Simulation summary

[r2SCAN+rVV10] tetragonal Co1 Mo2 Ni1 (I4/mmm, no. 139), neutral B interstitial defect (Bᵢ), 32-atom cell, from the pure elements (remark: doubtful: it includes the strain energy of another functional's geometry): E_f = 0.20 eV
[PBEsol] TlCuMnSe2 (I-4m2), neutral Cu vacancy, 25-atom cell, from the pure elements (remark: not the ground state): E_f = -0.03 eV
[r2SCAN] CsKIn2Pb2 (P4mm), neutral K vacancy, 24-atom cell, from the pure elements: E_f = 1.31 eV
[r2SCAN] cubic dipotassium hexafluoronickelate (Fm3̄m, no. 225), neutral F monovacancy (VF), 36-atom cell, from the pure elements: E_f = 2.28 eV